compound; symmetry; theory; ΔE_mix vs. I4/mmm Ba₂Mg₂As₂O and I4/mmm Ba₂Mg₂P₂O [meV atom⁻¹]
orthorhombic Ba₄Mg₄AsP₃O₂; Amm2; DFT-r2SCAN; 1.928
orthorhombic Ba₂Mg₂AsPO; Cmcm; DFT-HSE06; 3.012